| compound | space group | method | remark | net spin moment [μ_B/atom] |
|---|---|---|---|---|
| tetragonal Y₇InN₇ | P4/nmm | r2SCAN | - | 0.0 |
| rhombohedral Ba₃AgSbO₆ | R-3c | r2SCAN | - | 0.0 |
| tetragonal NiB | I4₁/amd | r2SCAN | - | 0.0 |
| monoclinic PdAu₉Ta₁₂N₁₀ | Pm | r2SCAN | - | 0.0 |
| monoclinic ordered HgAl₂Ge₀.₅Si₀.₅As₄ | Pm | r²SCAN+rVV10 | - | 0.0 |
| orthorhombic Y₃Zr₂PbSn₂ | Cmcm | r2SCAN | - | 0.0 |
| monoclinic Lu₄MgAl₆O₁₆ | C2/m | r2SCAN | - | 0.0 |
| hexagonal ScZr₂TaPbC₃ | P6₃mc | r2SCAN | - | 0.0 |
| Tl2SrCdF6 | Pmma | r²SCAN+rVV10 | - | 0.0 |
| Ir2Ga2Si | Pbcn | r2SCAN | - | 0.0 |
| monoclinic AgSb₂O₆ | C2/c | r2SCAN | - | 0.0 |
| orthorhombic WOs | Pmma | r2SCAN | - | 0.0 |
| monoclinic Lu₄Ta₁₂O₃₅S | Cm | r²SCANh | - | 0.0 |
| monoclinic AlReO₄ | P2₁/c | r2SCAN | - | 0.0 |
| orthorhombic Y₁₁Ga₂₀SbO₄₈ | F222 | r²SCANh | - | 0.0 |
| Ta36Si17C18Sb | P-6m2 | r2SCAN | - | 0.0 |
| monoclinic Tm₆Ta₅C₁₁ | C2/m | r2SCAN | 4f moments left out | 0.0 |
| monoclinic GdNiO₂ | C2/m | r²SCAN+U | - | 0.0 |
| rhombohedral CsLa₈Au₂Ge₂As₅Te₂ | R-3m | r²SCAN+rVV10 | - | 0.0 |
| monoclinic NaSiSe₂ | C2/m | r2SCAN | - | 0.0 |
| monoclinic ordered In₀.₁₂₅Al₀.₈₇₅Sb | C2 | r²SCAN+rVV10 | - | 0.0 |
| Cs5Ge3 | P1 | r2SCAN | the magnetic order is undecided | 0.1 |
| Cu24Al7As | Pm-3m | r2SCAN | - | 0.0 |
| monoclinic Mg₂GaSbN₄ | P2/c | r²SCAN+rVV10 | - | 0.0 |